Relaxed structures from a DFT study of these cases:
- a regular Ge-Ge bond with added N near the interface of GeO2 on Ge(001)
- a regular Ge-Ge bond near the interface of GeO2 on Ge(001)

They can include metastable forms and reference structures, such as a clean host or a free molecule. Learned potentials proposed many of the starting structures, and made any amorphous part.

A periodic cell (Ge124H6NO63, charge -1), relaxed in r2SCAN:
194
Lattice="11.3532 0 0 0 11.3532 0 0.4811 -0.3806 28.5721" pbc="T T T"
O 4.984 4.857 0.082
H 4.374 9.296 0.052
O 5.801 0.549 0.539
O 8.576 8.22 0.744
O 3.151 2.82 0.801
H 11.144 5.433 1.004
Ge 9.766 9.47 1.246
Ge 7.199 1.353 1.309
Ge 2.045 7.443 1.26
Ge 1.977 1.644 1.464
Ge 4.27 4.031 1.484
Ge 10.184 4.371 1.538
Ge 3.873 9.182 1.474
Ge 7.449 7.117 1.637
Ge 0.194 8.405 2.616
Ge 8.606 11.176 2.615
Ge 2.939 5.634 2.726
Ge 3.063 11.181 2.72
Ge 0.175 2.752 2.754
Ge 5.904 2.79 2.806
Ge 5.734 8.357 2.846
Ge 8.735 5.609 3.019
Ge 10.057 1.254 4.067
Ge 1.515 9.875 4.133
Ge 4.492 1.266 4.159
Ge 1.548 4.204 4.182
Ge 10.215 7.064 4.246
Ge 7.189 9.862 4.152
Ge 7.249 4.169 4.296
Ge 4.39 6.904 4.258
Ge 3.011 2.729 5.525
Ge 8.694 2.685 5.581
Ge 2.95 8.414 5.564
Ge 8.672 8.467 5.556
Ge 0.099 11.252 5.571
Ge 5.856 11.258 5.646
Ge 5.801 5.542 5.696
Ge 0.192 5.592 5.667
Ge 1.545 1.34 6.947
Ge 10.088 4.141 7.005
Ge 7.26 7.032 6.985
Ge 4.387 9.824 6.992
Ge 10.059 9.848 7.039
Ge 7.275 1.314 7.052
Ge 4.381 4.105 7.059
Ge 1.596 7.004 7.068
Ge 2.943 -0.098 8.363
Ge 0.167 2.748 8.425
Ge 8.651 5.582 8.38
Ge 5.829 8.424 8.417
Ge 11.477 8.398 8.445
Ge 8.676 -0.086 8.485
Ge 5.821 2.708 8.457
Ge 2.993 5.56 8.482
Ge 4.337 1.294 9.818
Ge 7.242 4.188 9.813
Ge 1.556 9.84 9.816
Ge 10.114 1.346 9.877
Ge 1.551 4.149 9.903
Ge 4.435 7 9.859
Ge 10.053 6.951 9.855
Ge 7.233 9.835 9.868
Ge 5.736 -0.118 11.223
Ge 8.694 2.835 11.233
Ge 2.987 8.436 11.231
Ge 11.526 -0.113 11.265
Ge 2.963 2.697 11.302
Ge 5.83 5.558 11.27
Ge 11.464 5.562 11.319
Ge 8.654 8.389 11.27
Ge 7.141 1.436 12.474
Ge 1.536 7.064 12.649
Ge 4.377 4.163 12.685
Ge 7.235 6.966 12.702
Ge 4.358 9.837 12.719
Ge 10.113 9.805 12.664
Ge 1.588 1.234 12.752
Ge 10.088 4.138 12.82
Ge 8.465 -0.099 13.735
Ge 2.879 5.572 14.03
Ge 5.838 2.762 14.072
Ge 5.719 8.325 14.078
Ge 11.438 2.517 14.197
Ge 8.71 5.697 14.205
Ge 0.282 8.525 14.189
Ge 2.978 -0.167 14.261
Ge 7.179 9.866 15.234
Ge 9.724 1.02 15.441
Ge 4.495 1.305 15.54
Ge 1.529 4.092 15.451
Ge 7.227 4.216 15.502
Ge 4.208 6.989 15.53
Ge 10.201 7.16 15.625
Ge 1.508 9.966 15.907
Ge 9.151 9.294 16.501
N 10.067 10.925 16.583
Ge 8.837 2.884 16.748
Ge 5.939 -0.185 16.832
Ge 3.319 3.054 16.814
Ge 5.58 5.466 16.783
Ge 11.295 5.295 16.861
O 10.025 4.102 17.188
Ge 2.937 8.369 17.174
Ge 11.585 0.462 17.427
O 4.461 4.263 17.478
H 6.888 0.62 17.718
O 6.321 6.491 18.039
O 8.461 9.001 18.121
H 0.534 5.481 18.237
O 8.476 2.174 18.341
O 2.664 2.34 18.3
Ge 4.656 9.71 18.327
O 2.087 7.299 18.414
O 11.189 0.446 19.224
O 10.629 7.374 19.178
O 3.891 11.049 19.218
O 6.778 3.982 19.512
Ge 6.323 7.233 19.622
Ge 9.198 8.345 19.551
O 5.558 8.801 19.576
Ge 0.936 7.761 19.659
O 1.111 9.488 19.742
Ge 8.256 3.057 19.82
Ge 2.613 2.92 19.936
O 1.143 3.836 20.145
O 9.636 4.059 20.208
O 3.86 4.081 20.265
O 7.953 7.36 20.264
Ge 11.205 10.533 20.399
Ge 5.504 4.45 20.639
O 9.7 9.635 20.602
O 5.535 6.185 20.799
Ge 3.901 0.241 20.861
O 2.694 1.511 20.983
Ge 11.071 3.709 21.14
O 7.986 1.963 21.154
O 5.484 0.861 21.267
O 1.208 7.111 21.27
O 10.967 2.135 21.822
O 3.533 10.22 21.862
Ge 6.505 2.014 22.084
O 5.908 3.66 22.148
O 11.624 10.831 22.054
O 11.123 4.892 22.408
O 5.717 8.393 22.537
Ge 0.46 6.455 22.71
Ge 11.463 0.938 22.97
Ge 4.463 9.496 23.134
O 10.455 7.345 23.435
O 1.664 1.051 23.746
O 6.871 1.631 23.727
O 7.711 6.369 23.674
Ge 6.144 7.166 23.738
O 3.585 3.018 23.813
O 4.706 6.131 23.946
O 1.747 6.237 23.884
O 10.193 0.945 24.149
O 3.273 8.625 24.076
O 5.089 10.812 24.099
H 4.059 3.775 24.178
Ge 9.26 6.666 24.547
Ge 3.22 6.939 24.519
O 8.034 10.496 24.509
Ge 6.602 0.148 24.586
Ge 2.267 2.348 24.726
O 0.95 3.494 24.855
O 6.091 8.246 25.131
O 10.007 5.218 25.19
Ge 9.502 -0.193 25.276
O 10.582 9.791 25.442
O 8.794 7.668 25.928
Ge 11.253 4.287 25.99
O 2.868 1.651 26.216
O 6.445 0.676 26.254
O 3.147 6.694 26.255
O 1.738 10.244 26.425
Ge 7.155 8.009 26.481
H 9.201 0.498 26.581
O 10.418 2.993 26.836
O 0.533 7.723 26.826
Ge 11.588 9.436 26.812
Ge 2.699 0.166 27.107
O 0.919 5.09 27.182
O 6.458 6.597 27.225
Ge 1.791 6.619 27.392
O 6.981 9.462 27.445
O 4.235 10.732 27.409
Ge 5.972 10.923 27.507
O 8.11 4.324 27.655
Ge 9.366 3.229 28.229
O 10.802 9.881 28.323
Ge 6.952 5.41 28.422
O 8.618 1.654 28.536
O 1.809 0.544 28.564

A periodic cell (Ge124H6NO63, charge +1), relaxed in HSE06:
194
Lattice="11.3532 0 0 0 11.3532 0 0.4811 -0.3806 28.5721" pbc="T T T"
H 4.302 9.257 0.046
O 5.027 4.759 0.108
O 5.755 0.534 0.609
O 3.143 2.8 0.825
O 8.566 8.214 0.789
H 11.143 5.394 1
Ge 7.175 1.343 1.322
Ge 2.009 7.424 1.314
Ge 9.739 9.468 1.287
Ge 1.957 1.627 1.443
Ge 4.264 3.994 1.503
Ge 10.178 4.337 1.534
Ge 3.85 9.148 1.485
Ge 7.451 7.091 1.65
Ge 0.174 8.397 2.643
Ge 8.594 11.175 2.635
Ge 0.177 2.727 2.748
Ge 2.94 5.612 2.73
Ge 3.052 11.161 2.694
Ge 5.898 2.769 2.83
Ge 5.734 8.337 2.837
Ge 8.743 5.58 3.017
Ge 4.49 1.228 4.145
Ge 10.074 1.236 4.066
Ge 7.189 9.836 4.149
Ge 1.526 9.859 4.122
Ge 1.556 4.173 4.173
Ge 4.4 6.886 4.247
Ge 10.22 7.031 4.245
Ge 7.262 4.148 4.293
Ge 3.031 2.703 5.503
Ge 2.97 8.403 5.542
Ge 8.686 8.439 5.539
Ge 8.72 2.67 5.564
Ge 0.128 11.233 5.554
Ge 5.865 11.233 5.634
Ge 5.821 5.53 5.675
Ge 0.214 5.569 5.653
Ge 1.591 1.3 6.924
Ge 7.307 1.287 7.015
Ge 4.413 4.083 7.018
Ge 10.12 4.115 6.988
Ge 1.63 6.983 7.032
Ge 7.285 7.002 6.967
Ge 4.417 9.795 6.98
Ge 10.095 9.82 6.995
Ge 3.008 -0.109 8.358
Ge 0.205 2.698 8.376
Ge 5.875 2.703 8.403
Ge 3.032 5.539 8.43
Ge 8.685 5.558 8.36
Ge 0.172 8.389 8.398
Ge 5.87 8.4 8.393
Ge 8.721 11.235 8.428
Ge 4.44 1.294 9.788
Ge 10.155 1.3 9.824
Ge 1.609 4.09 9.814
Ge 7.293 4.146 9.79
Ge 4.478 6.964 9.814
Ge 10.097 6.954 9.794
Ge 1.614 9.813 9.777
Ge 7.3 9.814 9.815
Ge 0.226 -0.14 11.216
Ge 5.884 -0.091 11.179
Ge 3.052 2.697 11.247
Ge 8.739 2.758 11.196
Ge 5.88 5.53 11.225
Ge 11.497 5.492 11.168
Ge 3.059 8.42 11.184
Ge 8.713 8.385 11.236
Ge 1.601 6.919 12.467
Ge 7.293 1.365 12.569
Ge 7.291 6.942 12.63
Ge 10.164 9.813 12.637
Ge 4.502 9.858 12.593
Ge 1.659 1.228 12.652
Ge 4.471 4.131 12.672
Ge 10.138 4.113 12.691
Ge 8.702 -0.05 13.944
Ge 0.264 2.656 14.045
Ge 2.995 5.606 13.971
Ge 0.259 8.281 13.959
Ge 5.836 8.365 13.991
Ge 3.12 -0.141 14.112
Ge 5.918 2.731 14.093
Ge 8.7 5.574 14.086
Ge 2.109 9.263 15.277
Ge 7.328 9.8 15.287
Ge 10.191 1.216 15.433
Ge 1.655 4.135 15.411
Ge 4.081 7.318 15.381
Ge 7.236 4.243 15.549
Ge 10.218 6.932 15.461
Ge 4.545 1.288 15.555
Ge 9.178 8.854 16.543
Ge 8.988 2.936 16.844
Ge 3.35 3.056 16.824
Ge 11.402 5.292 16.816
Ge 5.467 5.664 16.792
Ge 10.958 10.6 16.811
Ge 5.973 11.094 16.812
N 1.29 9.755 16.904
O 10.166 4.14 17.342
O 4.414 4.37 17.398
H 6.827 0.499 17.837
H 0.675 5.818 18.093
O 6.26 6.512 18.138
O 8.462 8.728 18.175
O 2.662 2.366 18.299
Ge 2.231 9.201 18.346
O 10.714 0.063 18.387
O 8.488 2.279 18.419
Ge 4.621 9.881 18.469
O 1.976 7.537 19.036
O 4.207 -0.012 19.359
O 6.695 3.994 19.6
O 5.354 8.769 19.616
Ge 6.194 7.249 19.719
O 10.541 7.386 19.66
Ge 9.076 8.36 19.749
O 0.984 9.671 19.764
Ge 8.217 3.161 19.894
Ge 2.582 2.904 19.951
Ge 10.931 10.816 19.982
O 0.972 3.532 20.111
Ge 0.75 7.886 20.233
O 3.774 4.133 20.254
O 9.554 4.205 20.308
O 7.764 7.512 20.474
O 9.634 9.813 20.575
Ge 5.411 4.449 20.714
O 5.435 6.181 20.872
Ge 4.035 0.35 21.047
O 11.464 0.693 21.026
O 2.823 1.594 21.078
O 8.02 2.076 21.247
Ge 11.034 3.953 21.197
O 5.612 0.829 21.557
O 11.503 5.506 21.798
O 1.029 7.974 21.92
O 3.568 10.265 21.901
Ge 6.584 2.085 22.244
O 5.832 3.663 22.217
O 10.798 2.864 22.527
O 5.646 8.378 22.641
Ge 11.246 1.189 22.694
Ge 11.728 6.736 22.997
Ge 4.432 9.521 23.227
O 10.019 0.168 23.323
O 10.215 7.353 23.598
O 1.315 1.031 23.68
O 3.421 2.888 23.679
O 7.567 6.295 23.82
Ge 6.032 7.146 23.849
O 6.959 1.675 23.876
O 4.569 6.158 24.041
H 3.896 3.633 24.06
O 1.614 6.335 24.137
O 3.218 8.672 24.15
O 5.049 10.856 24.162
Ge 2.119 2.255 24.636
O 7.905 10.449 24.619
Ge 6.549 0.188 24.693
Ge 9.093 6.587 24.712
Ge 3.148 7.013 24.68
O 0.974 3.529 24.932
Ge 9.514 -0.254 24.951
O 10.015 5.163 25.132
O 5.993 8.229 25.226
O 10.45 9.745 25.515
H 9.529 0.929 25.894
O 2.799 1.505 26.047
Ge 11.231 4.276 26.042
O 8.659 7.566 26.092
O 6.379 0.684 26.353
O 3.089 6.801 26.405
O 1.637 10.219 26.447
Ge 7.027 7.992 26.596
O 10.388 2.974 26.848
O 11.791 7.738 26.939
Ge 11.486 9.445 26.87
Ge 2.627 0.132 27.089
O 0.849 5.119 27.226
O 6.333 6.584 27.331
Ge 1.702 6.644 27.491
O 6.877 9.454 27.523
O 4.16 10.733 27.457
Ge 5.891 10.922 27.587
O 8.133 4.357 27.656
Ge 9.329 3.201 28.238
Ge 6.936 5.376 28.45
O 10.757 9.918 28.386
O 1.763 0.617 28.52
O 8.556 1.647 28.532

A periodic cell (Ge124H6NO63, net moment 1 μB), relaxed in HSE06:
194
Lattice="11.3532 0 0 0 11.3532 0 0.4811 -0.3806 28.5721" pbc="T T T"
O 5.007 4.844 0.137
H 4.347 9.299 0.078
O 5.805 0.562 0.574
O 8.582 8.241 0.813
O 3.155 2.822 0.861
H 11.174 5.425 1.045
Ge 7.212 1.36 1.317
Ge 2.039 7.434 1.291
Ge 9.768 9.479 1.321
Ge 1.969 1.65 1.486
Ge 4.279 4.026 1.524
Ge 10.194 4.361 1.54
Ge 3.865 9.171 1.506
Ge 7.457 7.116 1.661
Ge 0.199 8.39 2.653
Ge 3.055 11.174 2.732
Ge 8.605 11.188 2.657
Ge 0.176 2.749 2.777
Ge 5.915 2.779 2.83
Ge 2.944 5.632 2.752
Ge 5.74 8.351 2.868
Ge 8.743 5.593 3.026
Ge 10.071 1.255 4.096
Ge 4.499 1.248 4.166
Ge 1.556 4.195 4.201
Ge 1.521 9.861 4.152
Ge 7.193 9.855 4.177
Ge 7.263 4.159 4.311
Ge 4.399 6.899 4.279
Ge 10.225 7.04 4.262
Ge 3.027 2.715 5.53
Ge 8.707 2.68 5.599
Ge 2.963 8.411 5.578
Ge 8.687 8.449 5.562
Ge 0.113 11.238 5.586
Ge 5.815 5.531 5.706
Ge 0.204 5.579 5.684
Ge 5.86 11.248 5.663
Ge 1.584 1.304 6.952
Ge 10.108 4.125 7.021
Ge 7.282 7.012 6.992
Ge 4.406 9.807 7.009
Ge 10.068 9.838 7.043
Ge 7.288 1.304 7.06
Ge 4.4 4.087 7.061
Ge 1.612 6.994 7.071
Ge 2.997 -0.104 8.397
Ge 0.183 2.693 8.403
Ge 8.674 5.569 8.396
Ge 0.158 8.411 8.437
Ge 5.85 8.4 8.418
Ge 5.846 2.701 8.465
Ge 3.01 5.544 8.472
Ge 8.668 11.237 8.49
Ge 1.582 4.083 9.848
Ge 7.268 4.167 9.828
Ge 4.465 6.969 9.85
Ge 10.074 6.984 9.829
Ge 1.612 9.819 9.828
Ge 4.41 1.282 9.863
Ge 10.13 1.297 9.859
Ge 7.216 9.821 9.887
Ge 8.703 2.759 11.217
Ge 11.492 5.522 11.183
Ge 3.065 8.423 11.241
Ge 0.207 -0.138 11.25
Ge 5.775 -0.136 11.322
Ge 3.011 2.691 11.301
Ge 5.849 5.538 11.278
Ge 8.655 8.397 11.268
Ge 1.648 6.895 12.503
Ge 7.258 1.354 12.597
Ge 10.146 9.791 12.645
Ge 1.612 1.228 12.72
Ge 4.442 4.118 12.716
Ge 10.093 4.167 12.667
Ge 7.215 6.995 12.691
Ge 4.359 9.827 12.827
Ge 8.72 -0.042 13.944
Ge 11.55 8.187 13.901
Ge 11.572 2.739 14.011
Ge 5.837 2.652 14.123
Ge 3 5.588 14.053
Ge 8.625 5.567 14.07
Ge 5.846 8.405 14.187
Ge 2.841 11.144 14.347
Ge 10.053 1.438 15.383
Ge 1.658 4.092 15.445
Ge 10.185 6.86 15.423
Ge 7.449 9.864 15.392
Ge 7.183 4.2 15.5
Ge 4.487 1.184 15.623
Ge 4.249 7.066 15.587
Ge 1.296 9.448 15.657
Ge 9.45 8.914 16.485
N 11.05 9.899 16.54
Ge 8.894 3.042 16.764
Ge 11.386 5.261 16.807
Ge 5.582 5.476 16.831
Ge 3.352 2.991 16.873
Ge 6.048 11.121 16.906
Ge 11.333 0.279 17.151
O 10.109 4.164 17.346
Ge 2.886 8.391 17.278
O 4.49 4.226 17.463
H 6.853 0.665 17.844
H 0.658 5.764 18.085
O 6.362 6.423 18.117
O 8.719 8.925 18.102
O 8.381 2.269 18.269
O 2.563 2.436 18.355
Ge 4.665 9.733 18.352
O 2.149 7.431 18.645
O 10.543 0.406 18.747
O 3.926 11.062 19.252
O 10.709 7.374 19.419
O 0.97 9.728 19.531
O 6.733 3.951 19.575
Ge 9.26 8.345 19.646
O 5.493 8.724 19.558
Ge 6.33 7.203 19.68
Ge 8.226 3.05 19.811
Ge 0.958 8.003 19.801
Ge 2.623 2.964 20.013
Ge 11.012 10.755 20.087
O 9.618 4.006 20.203
O 1.09 3.705 20.332
O 3.831 4.191 20.254
O 7.947 7.439 20.309
O 9.714 9.717 20.643
Ge 5.483 4.428 20.708
Ge 3.964 0.229 20.903
O 5.614 6.156 20.893
O 2.911 1.602 21.052
O 8.004 1.922 21.119
O 0.375 0.41 21.272
O 5.591 0.691 21.326
Ge 10.992 3.893 21.263
O 1.239 7.685 21.497
O 3.497 10.241 21.899
Ge 6.552 1.919 22.091
O 10.991 5.418 22.053
O 5.844 3.521 22.155
O 10.78 2.727 22.524
O 5.67 8.428 22.587
Ge 11.292 1.092 22.797
Ge 0.438 6.764 22.761
Ge 4.411 9.513 23.184
O 9.993 0.151 23.407
O 10.431 7.542 23.587
O 6.949 1.545 23.728
O 3.422 2.867 23.692
O 7.692 6.44 23.69
Ge 6.104 7.188 23.765
O 1.292 1.024 23.884
O 1.708 6.297 23.865
H 3.949 3.591 24.042
O 4.663 6.157 23.951
O 3.238 8.639 24.13
O 5.017 10.836 24.145
Ge 3.184 6.949 24.549
Ge 9.224 6.734 24.588
Ge 6.534 0.135 24.652
Ge 2.132 2.306 24.708
O 7.889 10.39 24.67
O 1.02 3.622 24.943
Ge 9.473 -0.255 25.019
O 10.024 5.267 25.111
O 6.014 8.222 25.18
O 10.454 9.79 25.601
H 9.416 0.926 25.962
Ge 11.221 4.356 26.003
O 8.713 7.638 26.006
O 2.827 1.624 26.154
O 6.369 0.699 26.298
O 3.078 6.679 26.273
Ge 7.082 8.021 26.525
O 1.665 10.304 26.454
O 10.376 3.042 26.802
O 0.524 7.797 26.929
Ge 11.542 9.496 26.903
Ge 2.657 0.199 27.124
O 0.8 5.172 27.244
O 6.404 6.618 27.298
Ge 1.75 6.648 27.436
O 6.883 9.466 27.483
O 4.182 10.778 27.487
Ge 5.919 10.945 27.556
O 8.112 4.347 27.688
Ge 9.36 3.233 28.226
Ge 6.946 5.419 28.449
O 10.829 9.931 28.441
O 8.625 1.662 28.548
O 1.781 0.629 28.569

A periodic cell (Ge124H6NO63, net moment 1 μB), relaxed in HSE06:
194
Lattice="11.3532 0 0 0 11.3532 0 0.4811 -0.3806 28.5721" pbc="T T T"
H 4.306 9.264 0.05
O 5.026 4.771 0.113
O 5.763 0.536 0.601
O 3.142 2.814 0.828
O 8.565 8.227 0.791
H 11.14 5.405 1.001
Ge 7.176 1.349 1.325
Ge 2.011 7.432 1.318
Ge 9.74 9.478 1.296
Ge 1.957 1.64 1.447
Ge 4.265 4.006 1.511
Ge 10.178 4.349 1.541
Ge 3.85 9.159 1.488
Ge 7.45 7.105 1.657
Ge 0.174 8.406 2.649
Ge 8.595 11.186 2.644
Ge 2.942 5.624 2.74
Ge 3.051 11.173 2.697
Ge 0.177 2.74 2.756
Ge 5.898 2.777 2.833
Ge 5.732 8.35 2.845
Ge 8.742 5.593 3.022
Ge 10.073 1.251 4.075
Ge 1.523 9.874 4.126
Ge 4.487 1.24 4.151
Ge 1.556 4.187 4.182
Ge 7.187 9.849 4.158
Ge 7.261 4.158 4.298
Ge 4.399 6.9 4.258
Ge 10.218 7.044 4.253
Ge 3.03 2.717 5.513
Ge 2.966 8.422 5.548
Ge 8.684 8.452 5.548
Ge 8.719 2.685 5.574
Ge 0.127 11.247 5.564
Ge 5.861 11.248 5.641
Ge 5.823 5.542 5.683
Ge 0.212 5.584 5.662
Ge 1.589 1.318 6.936
Ge 7.303 1.302 7.024
Ge 4.413 4.097 7.029
Ge 10.117 4.133 6.999
Ge 1.625 7.004 7.039
Ge 7.284 7.015 6.979
Ge 4.409 9.814 6.989
Ge 10.091 9.835 7.005
Ge 3.005 -0.087 8.373
Ge 8.713 -0.106 8.437
Ge 0.204 2.719 8.388
Ge 5.874 2.717 8.417
Ge 3.033 5.564 8.432
Ge 8.688 5.577 8.377
Ge 0.167 8.406 8.411
Ge 5.857 8.411 8.397
Ge 4.44 1.313 9.809
Ge 10.15 1.315 9.827
Ge 1.614 4.122 9.817
Ge 7.29 4.165 9.804
Ge 4.473 6.979 9.831
Ge 10.1 6.972 9.817
Ge 1.612 9.83 9.79
Ge 7.284 9.82 9.817
Ge 0.217 -0.119 11.22
Ge 5.871 -0.097 11.195
Ge 8.739 2.773 11.204
Ge 5.877 5.547 11.242
Ge 11.518 5.52 11.192
Ge 3.052 8.435 11.202
Ge 8.684 8.39 11.241
Ge 3.065 2.75 11.251
Ge 1.607 6.95 12.518
Ge 1.656 1.284 12.62
Ge 7.277 1.38 12.562
Ge 10.128 9.832 12.618
Ge 4.487 9.861 12.626
Ge 10.137 4.141 12.694
Ge 4.464 4.179 12.714
Ge 7.267 6.962 12.664
Ge 8.696 -0.026 13.935
Ge 0.278 2.69 14.038
Ge 3.043 5.694 14.048
Ge 5.789 8.346 14.047
Ge 11.578 8.339 13.954
Ge 3.063 -0.107 14.079
Ge 5.924 2.736 14.094
Ge 8.689 5.566 14.094
Ge 2.087 9.299 15.246
Ge 7.331 9.805 15.264
Ge 10.226 1.21 15.416
Ge 1.684 4.161 15.408
Ge 10.209 6.941 15.449
Ge 4.522 1.281 15.52
Ge 7.299 4.171 15.57
Ge 4.1 7.354 15.593
Ge 9.172 8.864 16.542
Ge 9.05 2.896 16.816
Ge 3.374 3.051 16.818
Ge 11.408 5.296 16.802
Ge 5.555 5.586 16.763
Ge 10.939 10.622 16.811
Ge 5.958 11.091 16.776
N 1.275 9.821 16.881
O 10.202 4.116 17.345
O 4.488 4.299 17.418
H 6.782 0.504 17.818
H 0.665 5.83 18.083
O 6.369 6.398 18.148
O 8.445 8.737 18.176
O 2.663 2.354 18.289
Ge 2.228 9.196 18.277
O 10.679 0.078 18.397
O 8.526 2.238 18.391
Ge 4.622 9.822 18.407
O 1.955 7.54 18.99
O 4.236 -0.073 19.336
O 6.684 3.899 19.583
O 5.328 8.686 19.553
Ge 6.22 7.197 19.681
O 10.53 7.385 19.658
Ge 9.067 8.363 19.744
O 0.977 9.675 19.742
Ge 2.588 2.88 19.94
Ge 8.226 3.105 19.862
Ge 10.926 10.812 19.974
O 0.975 3.498 20.129
Ge 0.745 7.901 20.194
O 3.765 4.117 20.272
O 9.543 4.165 20.307
O 7.76 7.524 20.485
O 9.636 9.807 20.582
Ge 5.419 4.408 20.692
O 5.478 6.135 20.863
Ge 4.047 0.306 21.009
O 11.472 0.672 21.036
O 2.845 1.559 21.053
O 8.032 2.016 21.219
Ge 11.024 3.921 21.193
O 5.618 0.768 21.564
O 11.471 5.473 21.81
O 1.04 7.944 21.885
O 3.559 10.244 21.895
Ge 6.595 2.04 22.213
O 5.838 3.614 22.197
O 10.787 2.842 22.536
O 5.639 8.365 22.632
Ge 11.239 1.169 22.695
Ge 11.727 6.724 22.969
Ge 4.425 9.507 23.218
O 10.013 0.147 23.328
O 10.223 7.353 23.591
O 1.3 1.02 23.696
O 3.407 2.88 23.662
O 7.567 6.286 23.812
Ge 6.028 7.131 23.833
O 6.973 1.642 23.852
H 3.883 3.63 24.03
O 4.565 6.142 24.033
O 1.608 6.327 24.12
O 3.214 8.659 24.147
O 5.044 10.83 24.172
Ge 2.112 2.253 24.631
O 7.902 10.427 24.631
Ge 6.546 0.17 24.682
Ge 9.095 6.587 24.698
Ge 3.143 6.998 24.668
O 0.976 3.531 24.936
Ge 9.508 -0.266 24.955
O 10.007 5.162 25.134
O 5.987 8.21 25.215
O 10.453 9.743 25.524
H 9.516 0.92 25.896
O 2.802 1.512 26.044
Ge 11.228 4.28 26.04
O 8.657 7.567 26.077
O 6.377 0.684 26.339
O 3.084 6.786 26.394
O 1.639 10.227 26.455
Ge 7.026 7.991 26.582
O 10.386 2.979 26.85
O 11.798 7.744 26.947
Ge 11.491 9.45 26.878
Ge 2.628 0.144 27.092
O 0.842 5.123 27.226
O 6.337 6.588 27.331
Ge 1.706 6.644 27.493
O 6.872 9.454 27.506
O 4.161 10.745 27.463
Ge 5.894 10.926 27.58
O 8.132 4.363 27.663
Ge 9.332 3.209 28.244
O 10.76 9.926 28.392
O 1.764 0.636 28.52
O 8.558 1.654 28.535
Ge 6.938 5.386 28.458
